According to r²SCAN, Y/AlP (110) has a specific interfacial energy of -2.38 J/m².
According to r2SCAN+rVV10 with HSE06 band edges, Pm-3n Mo3Ge(100) on R-3c ScBO3(10-14) (remark: this method failed a lab check: a barrier's change between two metals on one substrate) has a Schottky barrier height for electrons of 1.81 eV and a Schottky barrier height for holes of 4.51 eV.
According to r2SCAN+rVV10 with HSE06 band edges, a CuAu3 (110) [Pm-3m]/ZnSe (110) [F-43m] Schottky contact (remark: this method failed a lab check: a barrier's change between two metals on one substrate) has a Schottky barrier height for electrons of 1.08 eV and a Schottky barrier height for holes of 1.26 eV.
According to r2SCAN+rVV10 with HSE06 band edges, a film of AgBr (100) [Fm-3m] on InSe (0001) [R3m], coincidence cell 2 has a barrier height for holes going from AgBr to InSe of 0.181 eV and a barrier height for electrons going from InSe to AgBr of 1.00 eV.
At the r2SCAN+rVV10 with HSE06 band edges level, a film of GeO2 (10-11) [P3121] on MgF2 (100) [P42/mnm] shows a barrier height for holes going from GeO2 to MgF2 of 1.98 eV and a barrier height for electrons going from MgF2 to GeO2 of -2.22 eV.
At the r2SCAN+rVV10 level, P6/mmm YSi2(11-20) on Pca21 ZrO2(110), fit 3 shows a closest atomic contact across the interface of 1.72 Å and an interface dipole of 1.06 eV.
At the r2SCAN+rVV10 level, C2/m CuNbO3(021) on P63mc PbI2(0001) [4H polytype] shows a work of separation (WoS) of 0.256 J/m², a closest atomic contact across the interface of 2.97 Å and an interface dipole of 0.338 eV.
At the r2SCAN+rVV10 level, ZrN (100) [Fm-3m] deposited on HfS2 (0001) [P-3m1] shows a closest atomic contact across the interface of 2.67 Å and an interface dipole of -3.02 eV.
At the HSE06 with r2SCAN's spin-orbit shift level, the 2D heterostructure GaS/BiOI shows a calculated bandgap of BiOI of 2.01 eV and a calculated bandgap of GaS of 3.30 eV.
At the r2SCAN+rVV10 with HSE06 band edges level, a film of BaO2 (001) [I4/mmm] on BaTiO3 (210) [P4mm] shows a barrier height for holes going from BaO2 to BaTiO3 of 0.142 eV and a barrier height for electrons going from BaTiO3 to BaO2 of 0.714 eV.
At the r2SCAN+rVV10 level, P63/mmc Mg(0001) on Pm-3m ThTe(100), fit 4 shows a work of separation (WoS) of 1.95 J/m², a closest atomic contact across the interface of 3.18 Å and a Φ(Mg) − Φ(ThTe) of -0.101 eV.
According to r²SCAN, RhIr (R-3m) has a ΔHf of -0.03 eV atom⁻¹.
According to r2SCAN+rVV10, P31c Si3N4(10-10) on I-42m Zr3GeO8(101) has a work of separation (WoS) of 2.57 J/m², a closest atomic contact across the interface of 1.58 Å and an interface dipole of 0.730 eV.
At the r²SCAN level, a GaN channel with an a-Al0.7Y0.3O1.5 dielectric (remark: a learned potential made the glass) shows an insulator mass density ρ of 3.66 g/cm^3 and a high-frequency dielectric constant of the insulator of 3.00.
At the r²SCAN level, Nb2CP (P63/mmc) shows a r2SCAN work of adhesion to Ru(0001) of 2.20 J/m² and a wetting ratio Wad/2γ with Ru(0001) (r²SCAN) of 0.39.
At the r2SCAN+rVV10 level, Th2N2Te (103) [I4/mmm] deposited on BaTi2O5 (10-1) [C2] shows a work of separation (WoS) of 1.74 J/m², a closest atomic contact across the interface of 1.90 Å and an interface dipole of 0.104 eV.
According to r2SCAN+rVV10 with HSE06 band edges, F-43m YPtSb(110) on Fd-3m Ag2MoO4(110) has a barrier height for holes going from YPtSb to Ag2MoO4 of 1.96 eV and a barrier height for electrons going from Ag2MoO4 to YPtSb of -0.891 eV.
According to r2SCAN+rVV10, Li (100) [Im-3m] deposited on Dy (10-10) [P63/mmc] has a work of separation (WoS) of 1.30 J/m², a closest atomic contact across the interface of 3.10 Å and a Φ(Li) − Φ(Dy) of -0.423 eV.
According to r2SCAN+rVV10 with HSE06 band edges, an InBi (001) [P4/nmm]/Ca3PN (100) [Pm-3m] Schottky contact (remark: this method failed a lab check: a barrier's change between two metals on one substrate) has a Schottky barrier height for electrons of 1.31 eV and a Schottky barrier height for holes of 0.313 eV.
According to r2SCAN+rVV10, F-43m CdSe(111)A on I222 Ag2BaSnSe4(100), fit 2 has a work of separation (WoS) of 0.695 J/m², a closest atomic contact across the interface of 2.48 Å and an interface dipole of 0.00126 eV.
At the r2SCAN+rVV10 with HSE06 band edges level, a film of As2Te3 (100) [C2/m] on ZnPdF6 (0001) [R-3] shows a barrier height for holes going from As2Te3 to ZnPdF6 of 2.64 eV and a barrier height for electrons going from ZnPdF6 to As2Te3 of -0.593 eV.
At the HSE06 with spin–orbit coupling level, ZnS0.1875Se0.5Te0.3125/ZnSe on ZnSe(001) shows a barrier height for electrons going from ZnS0.1875Se0.5Te0.3125 to ZnSe of -0.0724 eV, a barrier height for holes going from ZnS0.1875Se0.5Te0.3125 to ZnSe of 0.442 eV, a calculated bandgap of ZnS0.1875Se0.5Te0.3125 of 1.95 eV and a calculated bandgap of ZnSe of 2.32 eV.
According to r2SCAN+rVV10 with HSE06 band edges, a PdCoO2 (0001) [R-3m]/Si (111) [Fd-3m] Schottky contact (remark: this method failed a lab check: a barrier's change between two metals on one substrate) has a Schottky barrier height for electrons of 0.427 eV and a Schottky barrier height for holes of 0.689 eV.
According to r2SCAN+rVV10, 4H SiC (11-20) deposited on SiO2 (10-10) [P3221] has a work of separation (WoS) of 3.15 J/m², a closest atomic contact across the interface of 1.64 Å and an interface dipole of 0.407 eV.